Calculated properties

crystal	space group	case	functional	remark	change in the rigid work of separation per Pd atom (from the pure crystal's) [eV]	peak traction (in rigid separation, estimated at r2SCAN's peak opening) [GPa]	relative change in the peak traction (from the pure crystal's, estimated at r2SCAN's peak opening) [%]
ruthenium (Ru)	#194	(0001) cleavage through a layer of substitutional Pd on Ru sites, Pd areal density 3.95 nm⁻², i.e. 1 per 4 in-plane primitive cells, uncharged cell, interlayer spacing 2.13 Å at the cut	r2SCAN+rVV10 on r2SCAN geometries	not checked against measurements	-0.97	38.7	-8.0